bronze-phase TiO2: theory against experiment

Band gap: calculated: GGA-PBE 2.76 eV; PBEsol+DMFT 4.23 eV; GW (G0W0@r2SCAN) 4.55 eV; PBE0 5.03 eV; rev-vdW-DF2 2.69 eV; mBJ 3.73 eV; DFT-LDA 2.78 eV; PBEsol0 4.99 eV; rSCAN 3.33 eV; GGA-PBEsol 2.77 eV; HSE 4.38 eV; r²SCAN 3.20 eV; vdW-DF3-opt2 2.77 eV; MS2 3.10 eV | expt.: 3.0 eV (TiO2 (B), n-type); 3.15 eV (bronze, TiO2(B))
Density: calculated: r2SCAN+rVV10 3.74 g/cm³; vdW-DF3-opt2 3.7 g/cm³; HSE 3.75 g/cm³; GGA-PBEsol 3.737 g/cm³; r2SCANh 3.75 g/cm³; r2SCAN+U+rVV10 3.72 g/cm³; r²SCAN 3.72 g/cm³; r2SCAN+U 3.7 g/cm³; GGA-PBE 3.629 g/cm³; DFT-LDA 3.828 g/cm³ | expt.: 3.73 g/cm³ (TiO2(B), monoclinic)